DFT results

Ca₂F₆Sr [I4/mmm], -1% biaxial strain parallel to (001) by r²SCAN+D3(BJ) -> lowest zone-center optical phonon frequency (negative if imaginary) 109.3 cm⁻¹, average electronic part of the relative permittivity 2.200, mean long-wavelength refractive index 1.483, n_e − n_o 0.007
Ba₂Cu₃O₇Y [Pmmm], +0.5% biaxial strain parallel to (001) by r2SCAN -> first-shell O bond distance (max.) 1.965 Å, strain component in the direction normal to (001) -0.395 %
BiCuPdSn [Pmm2] by PBE -> lowest zone-center optical phonon frequency (negative if imaginary) 35.38 cm⁻¹
MnBi2S4, sheet by PBE -> E_vac − E_CBM 4.60 eV